First-principles data

Task: estimate the HSE06 hybrid DFT result for the copper niobium vanadium oxide CuNbVO₆ (space group P1, no. 1) (remark: doubtful: the cell and its end members may not have kept one structure).
Answer: mixing energy relative to CuV₂O₆ and CuNb₂O₆ in the P1̄ structure 23.69 meV atom⁻¹